Relaxed structures from a DFT study of the aqueous cleavage of the Si-O bond of SiF3-OSiH3 (a cluster model of SiO2) by OH⁻; 2 further explicit waters

They can include metastable forms and fragments. Learned potentials proposed many of the starting structures.

The reactants' complex (3 F, 8 H, 4 O and 2 Si atoms, charge -1, singlet), relaxed in B3LYP-D4 in a continuum of water:
17
pbc="F F F"
F -2.138 -0.932 -1.009
Si -1.878 0.126 0.141
F -1.29 -0.642 1.396
F -3.323 0.616 0.592
O -1.012 1.349 -0.325
Si 0.111 2.515 -0.685
O 0.997 -1.334 -0.661
O 1.845 0.173 1.25
O -0.105 -3.419 0.388
H 0.588 3.118 0.576
H -0.578 3.53 -1.513
H 1.221 1.902 -1.441
H 1.766 -1.639 -1.163
H 1.528 -0.42 0.47
H 2.552 0.719 0.88
H 0.337 -2.586 -0.027
H -0.621 -3.078 1.132

The products' complex (3 F, 8 H, 4 O and 2 Si atoms, charge -1, singlet), relaxed in B3LYP-D4 in a continuum of water:
17
pbc="F F F"
F 0.394 3.27 -0.59
Si 0.26 1.587 -0.887
F -0.037 1.908 -2.47
F 0.11 -0.068 -1.193
O -2.007 -0.861 1.042
Si -1.504 -2.266 0.341
O 2.576 -0.941 0.993
O -1.042 1.475 0.162
O 1.846 1.338 -0.413
H -1.817 -2.326 -1.108
H -0.049 -2.505 0.53
H -2.248 -3.345 1.036
H 2.306 -0.144 0.481
H -1.288 2.298 0.611
H 1.84 -1.561 0.878
H -1.644 0.001 0.705
H 2.305 2.138 -0.118

An intermediate (3 F, 8 H, 4 O and 2 Si atoms, charge -1, singlet), relaxed in B3LYP-D4 in a continuum of water:
17
pbc="F F F"
F -1.215 -1.342 -1.579
Si -0.441 -1.395 -0.042
F -0.388 -3.031 -0.175
F 0.278 -1.507 1.481
O 0.857 -0.523 -0.626
Si 1.257 0.022 -2.136
O -1.751 -0.623 0.664
O -1.076 1.457 2.367
O 1.563 1.471 1.369
H 0.279 1.02 -2.632
H 1.361 -1.098 -3.101
H 2.582 0.674 -2.004
H -2.45 -0.383 0.037
H -1.389 0.731 1.777
H -1.587 2.235 2.096
H 1.451 0.738 0.734
H 0.669 1.555 1.77

An intermediate (3 F, 8 H, 4 O and 2 Si atoms, charge -1, singlet), relaxed in B3LYP-D4 in a continuum of water:
17
pbc="F F F"
F -0.083 -1.128 -1.464
Si -0.295 0.152 -0.386
F -0.727 1.274 0.824
F -1.594 0.708 -1.323
O 0.879 1.155 -1.112
Si 1.421 2.651 -0.766
O -1.856 -1.035 0.437
O 0.722 -0.692 0.744
O -0.292 -3.11 1.284
H 2.019 2.734 0.595
H 2.478 2.999 -1.751
H 0.351 3.681 -0.858
H -2.553 -1.2 -0.218
H -1.514 -1.922 0.711
H 0.82 -0.207 1.575
H -0.048 -3.75 0.598
H 0.273 -2.31 1.108
